Computed values

With r2SCAN, we obtain for the 12 O atoms (those within 4 Å of the defect) at an O vacancy (charge +2; the missing O was bonded to 1 In, 1 Ga and 1 Zn; nearest metals Ga at 2.1 Å, Zn at 2.1 Å, In at 2.5 Å, Ga at 3.0 Å and Zn at 3.4 Å) in amorphous InGaZnO₄ (a-InGaZnO₄) (remark: not checked against measurements; a learned potential made the glass; without the cell's charged background, about 0.2 eV higher per unit of positive charge) a mean initial-state O 1s binding-energy shift (relative to the same atoms without the defect) of 0.34 eV.

Calculations on a substitutional Pd atom in diamond cubic elemental silicon (charge -1, spin 1/2, about C1 symmetry, nucleus: Si with 4 Si at 2.34 to 2.36 Å, 3.88 Å from the atom with the most spin) with HSE06 (remark: not the lowest state that a search found; the ground state is unsure; rough, as it's sensitive to the k-mesh; the isotropic part lacks core polarization) yield an isotropic ²⁹Si hyperfine coupling a of -27.7 MHz and an axial ²⁹Si hyperfine coupling b (A∥ = a + 2b) of -3.87 MHz.

With HISS, we obtain for a dangling bond on a Si atom bound to one O and two other Si atoms in the vicinity of the interface of HfO₂-capped nitrided SiO₂ on Si(001) (0.4 Å into the Si from interface 1, the upper (001) face of Si against SiO2, Fermi level at the VBM of Si, against H2 molecules) (remark: one site in one model; not checked against measurements) a formation energy from the H-passivated site (charge +1) of 1.04 eV, a formation energy from the H-passivated site (charge 0) of 1.44 eV and a formation energy from the H-passivated site (charge -1) of 2.92 eV.

With rev-vdW-DF2//r²SCAN+rVV10, we obtain for AlMe2Cl adsorbed on α-cristobalite SiO2(101) with 4.9 NH2 per nm² (undissociated, 0.61 molecules/nm²) (remark: not checked against measurements; the surface is metastable, as it has a lower form) an adsorption energy (against half a free [AlMe2Cl]2 molecule) of -0.98 eV.